PBEsol on HSE06 geometries run on α-quartz SiO2, B_Si–B_Si center, charge -1, spin 1/2, about C1 symmetry, nucleus: O with 1 B at 1.44 Å and 1 Si at 1.60 Å, 2.39 Å from the atom with the most spin finished: ¹⁷O isotropic hyperfine coupling constant = -13.1 MHz, ¹⁷O anisotropic hfi parameter (A∥ − a)/2 = -10.9 MHz, ¹⁷O quadrupole coupling constant = -5.80 MHz, spin-up minus spin-down electron count in the atom's Voronoi cell = 0.066 electrons
ωB97X-D3(BJ) run on gaseous AsCl2(NEt2), name: dichloro(diethylamino)arsine finished: stockholder (Hirshfeld) charge on As = 0.35 e, least positive chlorine partial atomic charge (Hirshfeld) = -0.18 e, highest net charge on an individual chlorine atom from Hirshfeld population analysis = -0.15 e, stockholder (Hirshfeld) charge of the diethylamido ligand = -0.02 e
r²SCAN+rVV10 run on free-standing (110) slab of polar orthorhombic (Pca21) ZrO2 with 8 cation layers, polar axis [001], HF-covered surfaces (3 HF/37 Å² each) (remark: not checked against measurements) finished: specific surface energy (mean of both faces, relative to the crystal and free HF at 0 K) = -0.97 J/m^2, E_rel w.r.t. monoclinic P21/c bulk and HF(g) at 0 K = -246.7 meV per cation, E_rel of the parent crystal (reference: bulk monoclinic P21/c) = 34.8 meV per cation, adsorption energy per HF relative to the bare film (negative if favorable) = -2.208 eV
PBEsol run on Sn_6 supported on hydroxylated α-Al2O3 (0001) with 15.3 bridging OH/nm², lowest-lying isomer found, unreacted with the support (remark: the same calculation in r2SCAN+rVV10 missed its lab check; the program warned about an electronic state) finished: E_bind per atom, free-atom reference (positive = stable) = 3.00 eV
PBE0-D3(BJ)/SMD//B3LYP-D4 with 12 explicit outer waters run on aqueous speciation reaction [RuO2F2(H2O)2] + HF = [RuOF3(OH)(H2O)] + H2O (remark: not checked against measurements, and ωB97M-V/SMD's mean absolute error on binding constants is 1.8 log units; a closed shell was kept, though an open one is lower) finished: decadic logarithm of K_eq at 25 °C = -14.4
PBEsol + defect scattering theory run on Mo (space group Im-3m, no. 229), off-center O_Mo finished: Δρ_0/c in the dilute limit = 8.01 μΩ cm per at.%
r²SCAN+rVV10//rev-vdW-DF2 run on titanium silicide TiSi (space group Pnma, no. 62), (101) face, outer planes as cut: Ti/TiSi/Si/Si at depths of 0.0/1.0/1.4/2.2 Å, axes: 6.5 × 3.6 × 5.0 Å (remark: not checked against measurements) finished: specific surface energy = 2.59 J/m^2
r²SCAN+rVV10 run on pristine AlN(10-10), surface Al atom (bonded to 3 N, and to Cl of the adsorbate; 0.1 Å below the adsorbate-free surface's top heavy atom) beside reacted BCl3 (split into BCl2 (on Al and N) and Cl (on Al)), coverage 1.08 × 10¹⁴ cm⁻² (remark: other products may be lower) finished: minimum Al–N bond length = 1.80 Å, longest Al–N bond = 1.92 Å, bond length between surface Al and adsorbate Cl = 2.52 Å
transition-state theory on RPBE//r²SCAN+rVV10 run on clean Si(001) 2×1, reaction Ga (second layer) + Si (top layer) → Ga (top layer) + Si (second layer) (direct exchange between the top two layers; the two bonded atoms swap places directly, with no adatom or vacancy to help), surface cell area 2.36 nm² (remark: not checked against measurements; a bare dimer is flat rather than buckled in some state; its electronic state is in doubt) finished: log10 of k in 1/s for the activated step at a temperature of 400 °C = 6.5, log10 of k in 1/s for the activated step at a temperature of 600 °C = 8.1, log10 of k in 1/s for the activated step at a temperature of 800 °C = 9.1, log10 of k in 1/s for the activated step at a temperature of 1000 °C = 9.8
ωB97M-V with measured sublimation enthalpies and rev-vdW-DF2's formation energy of the solid run on the reaction Mo((CH3)3CN)2(N(CH3)2)2(g) + 2 SiH3N(CH3)2(g) → MoSi2(s) + 2 CH3C(CH2)CH3(g) + 4 CH3NCH2(g) + 6 H2(g) + N2(g) (remark: this method missed its lab check) finished: reaction enthalpy ΔH at T = 298 K = 2.80 eV
HSE06 on r²SCAN+rVV10 geometries run on a free-standing (112) film of 4 cation layers cut from anatase (I41/amd) TiO2, bare (remark: not checked against measurements; the k-mesh can miss a band edge) finished: electron affinity (EA) based on the bulk conduction band edge, averaged over the top and bottom surfaces = 5.25 eV
PBEsol on r²SCAN+rVV10 geometries run on zero-bias MIM junction of FE Hf0.5Zr0.5O2(001) (Pca2_1) with W(110) on both sides, 8 cation planes thick, ordered alloy, bcc W strained to fit the film, abrupt single-domain model, polarization counted from cubic fluorite, with 1/2 O removed and 1/2 N added for each outermost cation at its top interface (remark: not checked against measurements; such voltages were far off in lab checks, mostly with the wrong sign) finished: top-minus-bottom electron barrier asymmetry at D = 0, expressed as a voltage = -0.23 V